HSE06 gives AgCuCdSiTe4 in I-4, no. 82 a minimum optical phonon frequency ω_min at the Γ point (imaginary modes negative) of 37.64 cm⁻¹.
r2SCAN predicts that ordered Cs0.5Rb2.5AuBr2 in C2/m, no. 12 (-0.5% equibiaxial strain in (001)) has a longest Rb–neighbour distance in the first coordination sphere of 3.518 Å and a lattice strain Δd/d0 of the (001) planes of 0.610 %.
PET-OMat-S (machine-learned potential) gives Sr3CaO4 in Pm-3m (-0.5% uniaxial strain along [001]) an average volume per atom of 16.8 Å3/atom.
PBEsol predicts that LiSc2NbO6 in R3, no. 146 (+4.5% equibiaxial strain in (0001)) (remark: without LO-TO splitting) has a top zone-centre optical mode of 683 cm⁻¹.
r2SCAN gives Sc3CoPd2 in P4/mmm, no. 123 a magnetic moment per atom of 0.15 μ_B/atom.
HSE06 gives Ti5Cu in P4/mmm a theoretical energy band gap of 0.00 eV.
r2SCAN predicts that Y3Cu2Ag in P4/mmm, no. 123 (using the Y3Au2Ag cell parameters) has a bulk resistivity at room temperature of 29.5 μΩ cm.
TASK gives MgLu2GeO6 in R3, no. 146 a theoretical energy band gap of 6.16 eV.
r2SCAN predicts that ordered K0.5Rb0.5AgO2 in Amm2, no. 38 has a calculated density of 4.194 g/cc, an average nearest-neighbor distance ⟨dNN⟩ of 2.182 Å, an a-axis length of 5.931 Å, a b of 4.388 Å, a unit-cell parameter c of 12.30 Å and an average distance d_avg from Rb to the 6 nearest atoms of 2.840 Å.
HSE06 gives CuAuIn2 in P4/mmm (at 10 GPa) a DOS near EF (about ±0.2 eV) of 0.222 states/eV per atom.
As measured, LaGaO3 (Pnma) has a band gap of 4.4 eV (orthorhombic perovskite). DD-RSH-CAM predicts that orthorhombic LaGaO3 has a theoretical smallest valence-to-conduction band gap at the same k-point of 6.849 eV.
PBEsol predicts that ZnSnBi2 in I-42d, no. 122 has an average volume per atom of 34.1 Å3/atom.
r2SCAN gives ordered Ga0.4Al0.6As in C2, no. 5 an a-axis length of 12.68 Å, a b of 5.673 Å, a unit-cell parameter c of 8.969 Å, a calculated density of 4.329 g/cc, an average nearest-neighbor distance ⟨dNN⟩ of 2.455 Å and a conventional-cell β of 135.0 degrees.
rVV10 gives Ge2BiSbS5 in R3m (remark: doubtful: so small a gap may close between the k-points) a theoretical energy band gap of 0.07 eV.
HSE06 predicts that K6H4IBr in C2/m, no. 12 has a B0 of 12 GPa.
PBEsol predicts that Ti3Ru2CoAl3 in P-62m, no. 189 has a ΔEf of -0.55 eV per atom.
r²SCAN+rVV10 gives Sn2O3 in R-3 (-1.2% biaxial strain in the (0001) plane) an average volume per atom of 16.6 Å3/atom.
PET-OMAD-S (machine-learned potential) predicts that V3Cr2W7 in Immm, no. 71 (+3.6% equibiaxial strain in (100)) has an average volume per atom of 14.7 Å3/atom.
r2SCAN predicts that Y2HfO5 in Cmcm (on the lattice of La2HfO5) has an average nearest-neighbor distance ⟨dNN⟩ of 2.186 Å and a mean bond length between the Y site and its 6 nearest neighbours of 2.378 Å.
In experiments on unstrained SnS (orthorhombic, Pnma), the smallest direct gap is 1.3 eV (bulk). DD-RSH-CAM predicts that α-SnS in Pnma, no. 62 (+1% equibiaxial strain in (100)) (remark: doubtful: the result may owe much to the strain of another method's geometry) has a theoretical smallest valence-to-conduction band gap at the same k-point of 1.649 eV.
r2SCAN predicts that Ta4WN5 in P-6m2 has a DOS near EF (about ±0.2 eV) of 0.225 states/eV per atom.
HSE06 gives ScTiN in P-6m2, no. 187 a DOS near EF (about ±0.2 eV) of 0.235 states/eV per atom, an isotropic shear modulus μ (Hill approximation) of 95.57 GPa, a modulus of elasticity (Hill average) of 233.3 GPa, an elastic tensor component C11 of 330.9 GPa, an elastic tensor component C12 of 84.19 GPa and an elastic tensor component C13 of 37.83 GPa.
SCAN+rVV10 predicts that Zr3Ga in Pmmn, no. 59 has a ΔEf of -0.34 eV per atom.
HSE06 predicts that CaCdOS in P6_3mc, no. 186 has a me* of 0.28 mₑ.